With PBE, we obtain for a neutral Vac_Te center (next to 2 Sn and 1 Zr) in a sheet of SnZrTe4 (36-atom supercell) an electronic density of states near the Fermi level (within about 0.4 eV) of 0.401 states/eV per atom.

Calculations on ZnAg3 (space group Imm2) with PET-MAD-S 1.6 (machine-learned potential) yield an atomic volume of 16.6 Å³ per atom.